Task: estimate the PBEsol result for a substitutional indium impurity at the zinc site (site 1 of 2) in Mg<sub>2</sub>CdZn<sub>2</sub>Te<sub>5</sub> in P1, No. 1 (substitution level 1/6).
Answer: lattice parameter a 4.503 Å, cell parameter along the b axis 4.504 Å, unit-cell edge length c 18.45 Å, average of the 4 shortest interatomic distances from the doping site 2.922 Å and lattice volume change on a per-atom basis 2.573 %

Task: estimate the r2SCAN result for a substitutional thallium impurity at the lead site in cotunnite (lead dichloride) in Pnma, No. 62 (substitution level 1/8).
Answer: lattice parameter a 7.704 Å, cell parameter along the b axis 4.551 Å, unit-cell edge length c 9.122 Å, average of the 7 shortest interatomic distances from the doping site 2.972 Å and lattice volume change on a per-atom basis -0.295 %

Q: What does r2SCAN give for a substitutional indium impurity at the cadmium site in orthorhombic cadmium diphosphide (substitution level 1/8)?
A: The lattice parameter a is 9.892 Å, the cell parameter along the b axis is 5.456 Å, the unit-cell edge length c is 5.243 Å, the average of the 4 shortest interatomic distances from the doping site is 2.612 Å and the lattice volume change on a per-atom basis is 0.797 %.

Q: What does r2SCAN give for P substituting for S (site 2 of 4) in a sheet of Hf4ZrS8Te2 (1 in 24)?
A: The lattice parameter a is 3.688 Å, the cell parameter along the b axis is 32.31 Å, the height difference Δz between the highest and lowest atoms is 4.073 Å, the average of the 3 shortest interatomic distances from the doping site is 2.516 Å and the relative variation of the area per atom is -0.498 %.

Q: What does r2SCAN give for a substitutional phosphorus impurity at the nitrogen site in Zr<sub>3</sub>InN in Cmcm, No. 63 (substitution level 1/6)?
A: The lattice parameter a is 3.451 Å, the cell parameter along the b axis is 11.88 Å, the unit-cell edge length c is 9.296 Å, the average of the 6 shortest interatomic distances from the doping site is 2.495 Å and the lattice volume change on a per-atom basis is 2.783 %.

Task: estimate the PBEsol result for UAgCu<sub>4</sub> in F-43m, No. 216 (remark: not the ground state).
Answer: lattice parameter a 7.034 Å
When it is measured, a = 7.115 Å (AuBe5 type).

Task: estimate the r2SCAN result for Zn substituting for B (site 1 of 6) in B8N3P4As in Pmm2 (12.5% Zn).
Answer: lattice parameter a 2.983 Å, cell parameter along the b axis 6.319 Å, unit-cell edge length c 8.618 Å, average of the 2 shortest interatomic distances from the doping site 1.969 Å and lattice volume change on a per-atom basis 5.552 %

Q: What does r2SCAN give for a substitutional vanadium impurity at the chromium site in C15 NbCr<sub>2</sub> in Fd-3m, No. 227 (substitution level 1/16)?
A: The lattice parameter a is 6.927 Å, the average of the 6 shortest interatomic distances from the doping site is 2.477 Å and the lattice volume change on a per-atom basis is 0.575 %.

Task: estimate the r2SCAN result for BaAg2Al in P63/mmc.
Answer: lattice parameter a 4.612 Å, unit-cell edge length c 11.68 Å, calculated density 5.867 g/cm³, mean distance to the closest neighbouring atom 2.879 Å and shortest nearest-neighbor distance 2.706 Å

Q: What does HSE06+D3 give for WSTe in Pmma, No. 51?
A: The lattice parameter a is 13.62 Å, the cell parameter along the b axis is 3.320 Å, the unit-cell edge length c is 5.694 Å, the calculated density is 8.861 g/cm³, the mean distance to the closest neighbouring atom is 2.490 Å and the average spacing between adjacent layers is 6.811 Å.

Task: estimate the PBEsol result for TiCr<sub>6</sub>P<sub>4</sub> in P-6m2, No. 187.
Answer: lattice parameter a 7.016 Å and unit-cell edge length c 3.038 Å

Q: What does PBEsol give for Co substituting for Rh in CeRh2Si2 in I4/mmm (1 in 10)?
A: The lattice parameter a is 4.026 Å, the unit-cell edge length c is 9.993 Å, the average of the 4 shortest interatomic distances from the doping site is 2.319 Å and the lattice volume change on a per-atom basis is -0.987 %.

Q: What does r2SCAN give for a substitutional sodium impurity at the strontium site in SrHg<sub>3</sub> in P6<sub>3</sub>/mmc, No. 194 (substitution level 1/6)?
A: The lattice parameter a is 6.927 Å, the unit-cell edge length c is 5.177 Å, the average of the 12 shortest interatomic distances from the doping site is 3.296 Å and the lattice volume change on a per-atom basis is -1.806 %.

Q: What does PBEsol give for a slab cut parallel to the (11-20) plane of Ca<sub>2</sub>SF<sub>2</sub> (~10 Å thick, indexed on the ordered crystal's axes)?
A: The lattice parameter a is 6.465 Å, the cell parameter along the b axis is 6.728 Å, the mean distance to the closest neighbouring atom is 2.367 Å and the height difference Δz between the highest and lowest atoms is 7.974 Å.

Task: estimate the r2SCAN result for a substitutional sulfur impurity at the nitrogen site in tricobalt nitride in P6<sub>3</sub>22, No. 182 (substitution level 1/6).
Answer: lattice parameter a 4.587 Å, unit-cell edge length c 4.384 Å, average of the 6 shortest interatomic distances from the doping site 2.077 Å and lattice volume change on a per-atom basis 4.920 %

Task: estimate the r2SCAN result for a substitutional germanium impurity at the antimony site in PtSbSe in P3m1, No. 156 (substitution level 1/9).
Answer: lattice parameter a 3.912 Å, unit-cell edge length c 4.985 Å, average of the 3 shortest interatomic distances from the doping site 2.419 Å and lattice volume change on a per-atom basis -0.196 %

Task: estimate the r2SCAN result for Ca6AuSb2 in P-62m.
Answer: lattice parameter a 8.286 Å, unit-cell edge length c 4.606 Å, calculated density 4.129 g/cm³, mean distance to the closest neighbouring atom 3.201 Å and shortest nearest-neighbor distance 3.082 Å

Q: What does r2SCAN give for a substitutional titanium impurity at the copper site in stannite-type CZGeSe (substitution level 1/8)?
A: The lattice parameter a is 5.631 Å, the unit-cell edge length c is 11.30 Å, the average of the 4 shortest interatomic distances from the doping site is 2.514 Å and the lattice volume change on a per-atom basis is 2.757 %.

Task: estimate the r2SCAN+D3(BJ) result for Co<sub>2</sub>AsTe<sub>2</sub> in P6<sub>3</sub>/mmc, No. 194.
Answer: lattice parameter a 3.657 Å, unit-cell edge length c 16.18 Å, calculated density 7.938 g/cm³, mean distance to the closest neighbouring atom 2.459 Å and average spacing between adjacent layers 8.089 Å

Q: What does r2SCAN give for a substitutional cobalt impurity at the copper site in CuAl<sub>6</sub> in I4/mmm, No. 139 (substitution level 1/5)?
A: The lattice parameter a is 2.807 Å, the unit-cell edge length c is 26.66 Å, the average of the 12 shortest interatomic distances from the doping site is 2.611 Å and the lattice volume change on a per-atom basis is -0.738 %.

Task: estimate the PBEsol result for a (11-20) film of BaCdOS (about 8 Å thick (on the ordered crystal's own axes)).
Answer: lattice parameter a 7.228 Å, cell parameter along the b axis 12.24 Å, mean distance to the closest neighbouring atom 2.262 Å and height difference Δz between the highest and lowest atoms 6.415 Å

Task: estimate the PBEsol result for a substitutional aluminum impurity at the silicon site in PuRh<sub>2</sub>Si<sub>2</sub> in I4/mmm, No. 139 (substitution level 1/10) (remark: not the ground state).
Answer: lattice parameter a 4.012 Å, unit-cell edge length c 10.09 Å, average of the 5 shortest interatomic distances from the doping site 2.449 Å and lattice volume change on a per-atom basis 0.929 %

Task: estimate the r2SCAN result for Ir substituting for Al in NiAs-type AlP in P63/mmc (1 in 24).
Answer: lattice parameter a 3.605 Å, unit-cell edge length c 5.661 Å, average of the 6 shortest interatomic distances from the doping site 2.466 Å and lattice volume change on a per-atom basis -0.423 %

Q: What does PBEsol give for Rh3Co4 in Imm2?
A: The lattice parameter a is 2.592 Å, the cell parameter along the b axis is 3.563 Å, the unit-cell edge length c is 18.03 Å, the calculated density is 10.86 g/cm³, the mean distance to the closest neighbouring atom is 2.478 Å and the mean bond length at the Rh site for 12-fold coordination is 2.587 Å.

Task: estimate the r2SCAN result for a substitutional hydrogen impurity at the oxygen site (site 2 of 4) in SrCaRu<sub>2</sub>O<sub>6</sub> in Amm2, No. 38 (substitution level 1/18).
Answer: lattice parameter a 7.279 Å, cell parameter along the b axis 3.185 Å, unit-cell edge length c 9.920 Å, average of the 2 shortest interatomic distances from the doping site 1.839 Å and lattice volume change on a per-atom basis -0.441 %

Q: What does PBEsol give for NaZn<sub>4</sub>P<sub>3</sub> in C2/m, No. 12?
A: The lattice parameter a is 6.882 Å, the cell parameter along the b axis is 3.976 Å, the unit-cell edge length c is 10.81 Å, the calculated density is 4.336 g/cm³, the mean distance to the closest neighbouring atom is 2.443 Å and the mean bond length at the Zn site for 3-fold coordination is 2.396 Å.

Q: What does PBEsol give for Sb substituting for As in BaSr8As6 in R-3 (8.33% Sb)?
A: The lattice parameter a is 9.111 Å, the unit-cell edge length c is 20.43 Å, the average of the 8 shortest interatomic distances from the doping site is 3.367 Å and the lattice volume change on a per-atom basis is 1.675 %.

Q: What does r2SCAN give for a substitutional sulfur impurity at the arsenic site in In<sub>4</sub>P<sub>2</sub>AsSb in I-42m, No. 121 (substitution level 1/4)?
A: The lattice parameter a is 6.128 Å, the unit-cell edge length c is 12.24 Å, the average of the 4 shortest interatomic distances from the doping site is 2.664 Å and the lattice volume change on a per-atom basis is 0.456 %.

Q: What does PBEsol give for ordered HfAs<sub>0.5</sub>P<sub>0.5</sub> in R-3m, No. 166?
A: The lattice parameter a is 3.706 Å, the unit-cell edge length c is 18.45 Å, the calculated density is 10.51 g/cm³, the mean distance to the closest neighbouring atom is 2.594 Å and the shortest nearest-neighbor distance is 2.549 Å.

Q: What does r2SCAN give for a substitutional bismuth impurity at the cadmium site (site 4 of 5) in Cd<sub>5</sub>HgTe<sub>6</sub> in P1, No. 1 (substitution level 1/10)?
A: The lattice parameter a is 4.697 Å, the cell parameter along the b axis is 8.099 Å, the unit-cell edge length c is 12.34 Å, the average of the 4 shortest interatomic distances from the doping site is 3.055 Å and the lattice volume change on a per-atom basis is 3.171 %.

Task: estimate the r2SCAN result for YCoSi in P4/nmm, No. 129.
Answer: lattice parameter a 3.873 Å, unit-cell edge length c 7.011 Å, calculated density 5.556 g/cm³, mean distance to the closest neighbouring atom 2.505 Å and shortest nearest-neighbor distance 2.309 Å

Q: What does PBEsol give for a 2D sheet of ReNb3Se8?
A: The lattice parameter a is 3.360 Å, the cell parameter along the b axis is 11.65 Å and the height difference Δz between the highest and lowest atoms is 3.374 Å.